Computed values

C vacancy near the nitrided SiO2/4H-SiC interfaces on both polar faces, 1.3 Å into the 4H-SiC from interface 1, the Si face, (0001), of 4H-SiC against nitrided SiO2, at a site bonded to 4 Si | TASK (remark: one site in one model; the same calculation in HSE06 missed its lab check) | thermodynamic transition level ε(0/-1) relative to the 4H-SiC valence band maximum: 2.61 eV | thermodynamic transition level ε(-1/-2) relative to the 4H-SiC valence band maximum: 2.63 eV